- W substituting for Ni at the Σ3 (112)[1-10] symmetric tilt grain boundary in CsCl-type NiAl, one solute atom per 0.80 nm²: RPBE (remark: not checked against measurements) segregation energy from a substitutional site in bulk NiAl (negative if bound) (most stable site) -0.52 eV